First-principles data

Compound	Symmetry	Case	Functional	Result	measured
Ga4PN3	Pm-3m	-	RPA@r2SCAN	ΔE_f 0.28 eV atom⁻¹	-
rhombohedral Cd4STe4Zn	R3m, #160	-	TASK	effective mass of electrons 0.17 m₀	-
rhombohedral Mo3Pd2V3	R32, #155	-	PET-OMat-S (machine-learned potential)	bulk modulus K 212 GPa	-
zinc-blende GaN	F-43m	+3% biaxial strain in the (110) plane, other dimensions held	BEEF-vdW	strain-induced change in total energy 25.36 meV per atom; direction-averaged in-plane stress σ_ip (positive for tension) 10.88 GPa	-
trigonal BaCd2LaZn2	P-3m1, #164	-	r²SCAN	intrinsic resistivity at 300 K 101.7 micro-ohm cm	-
tetragonal BeTe	P4_2/mnm, #136	-	GGA-PBEsol	ΔE_f -0.28 eV atom⁻¹	-
Sr2Sn	Fm-3m	-	PET-OMat-S (machine-learned potential)	bulk modulus K 24 GPa	-
double perovskite Ba2O6SbY	-	-	HSE06+BSE	589 nm refractive index with excitonic contributions included 2.079	-
tetragonal Ba2FHI2	P-4m2, #115	on the lattice of Ba2HFBr2	GGA-PBEsol	ε(0) 8.1	-
tetragonal AgAlLaSi2	I4mm, #107	-	r2SCAN+D3(BJ)-ATM	DOS within ~0.2 eV of E_F 0.231 states/eV per atom	-
tetragonal PSnSr	P4/nmm, #129	-	GGA-PBEsol	average volume per atom 27.7 Å^3/atom	-
hcp Ru	P6_3/mmc, #194	-	r²SCAN	c13 188.4 GPa; c33 699.0 GPa; c44 200.7 GPa; Voigt-Reuss-Hill Poisson ratio ν_VRH 0.242; polycrystalline longitudinal sound velocity 7.094 km/s; v_t (polycrystal) 4.138 km/s	C13 167.4 GPa (hexagonal, single crystal, 293 K, ultrasonic), C33 640.5 GPa (hexagonal, single crystal, 293 K, ultrasonic), C44 181 GPa (hcp, 300 K), Poisson's ratio 0.251 (hcp), longitudinal speed of sound 6534 m/s (hcp), transverse speed of sound 3740 m/s, or 3.74 km/s (hcp)